Ho on GaSb(001); r2SCAN with HSE06 band edges (remark: this method failed a lab check: a barrier's change between two contacts on one III–V crystal; this method failed a lab check: a barrier's change between two nitrides or other such compounds on Si or Ge; 4f levels left out); electron barrier: 0.148 eV; hole barrier: 0.390 eV
Fm-3m Au(100) on P4/nmm BaHfN2(001); r2SCAN+rVV10 with HSE06 band edges (remark: this method failed a lab check: a barrier's change between two metals on one substrate); electron barrier: 1.80 eV; hole barrier: 0.343 eV